Within GGA-PBEsol, Hg2STe (space group P3m1) is found to have a density of 7.781 g/cc, a ⟨d_NN⟩ of 2.633 Å, a unit-cell parameter a of 4.383 Å, a lattice parameter c of 21.58 Å and an average Hg-site bond length (4 nearest neighbors) of 2.694 Å. Within GGA-PBEsol, GaAlN2 (space group P3m1) is found to have a density of 4.741 g/cc, a ⟨d_NN⟩ of 1.909 Å, a unit-cell parameter a of 3.146 Å, a lattice parameter c of 5.096 Å and a min. NN distance for Ga of 1.933 Å. HfTiTe4 (space group Cmmm) was studied in r²SCAN, where its density equals 6.668 g/cc, its ⟨d_NN⟩ equals 2.766 Å, its unit-cell parameter a equals 9.601 Å, its b-axis length equals 9.709 Å, its lattice parameter c equals 3.937 Å and its average Te-site bond length (3 nearest neighbors) equals 2.805 Å. Sn8S2Se5Te (space group Pm) was studied in rev-vdW-DF2, where its density equals 5.844 g/cc, its ⟨d_NN⟩ equals 2.756 Å, its unit-cell parameter a equals 8.956 Å, its b-axis length equals 4.188 Å, its lattice parameter c equals 11.64 Å and its lattice parameter β (conventional cell) equals 90.06 degrees. NaBaCeAsO6 (space group F-43m) (-1.5% equibiaxial strain in (001)) was studied in GGA-PBEsol, where its density equals 5.951 g/cc, its ⟨d_NN⟩ equals 2.076 Å, its shortest Ba–neighbor distance in the first coordination shell equals 2.837 Å, its d_max from Ba to its first coordination shell equals 2.871 Å and its out-of-plane strain ε_⊥ for the (001) orientation equals 0.879 %. Within GGA-PBEsol, MgZn2O3 (space group P3m1) is found to have a density of 4.735 g/cc, a ⟨d_NN⟩ of 1.973 Å, a unit-cell parameter a of 3.236 Å, a lattice parameter c of 15.70 Å and an average O-site bond length (4 nearest neighbors) of 1.976 Å. TaTiSiGe (space group Pm) was studied in DFT-LDA, where its density equals 9.130 g/cc, its ⟨d_NN⟩ equals 2.507 Å, its unit-cell parameter a equals 5.010 Å, its b-axis length equals 3.695 Å, its lattice parameter c equals 6.474 Å and its lattice parameter β (conventional cell) equals 90.37 degrees. ScTiN2 (space group P4/mmm) was studied in DFT-LDA, where its density equals 5.057 g/cc, its ⟨d_NN⟩ equals 2.146 Å, its unit-cell parameter a equals 3.040 Å, its lattice parameter c equals 4.293 Å and its average Sc-site bond length (6 nearest neighbors) equals 2.149 Å. Within GGA-PBEsol, Sn3N4 (space group I-43d) is found to have a density of 6.688 g/cc, a ⟨d_NN⟩ of 2.058 Å, a unit-cell parameter a of 7.425 Å and an average Sn-site bond length (4 nearest neighbors) of 2.058 Å. When Sn3N4 (γ, spinel, Fd-3m) is measured, the density is 7.42 g/cm³. BeCd3S3Se (space group R3m) was studied in GGA-PBEsol, where its density equals 4.736 g/cc, its ⟨d_NN⟩ equals 2.376 Å, its unit-cell parameter a equals 3.980 Å, its lattice parameter c equals 39.98 Å and its average Cd-site bond length (4 nearest neighbors) equals 2.527 Å. Within GGA-PBE, corundum-type Ti2O3 (space group R-3c) is found to have a density of 4.525 g/cc, a ⟨d_NN⟩ of 2.022 Å, a unit-cell parameter a of 5.105 Å, a lattice parameter c of 14.02 Å and an average Ti-site bond length (6 nearest neighbors) of 2.052 Å. As measured, Ti2O3 (R-3c) has a density of 4.59 g/cm³ and a = 5.139, c = 13.659 Å (D5_1). Within GGA-PBEsol, MgSnN2 (space group Pna21) is found to have a density of 5.099 g/cc, a ⟨d_NN⟩ of 2.072 Å, a unit-cell parameter a of 5.911 Å, a b-axis length of 6.882 Å, a lattice parameter c of 5.476 Å and an average Sn-site bond length (4 nearest neighbors) of 2.071 Å.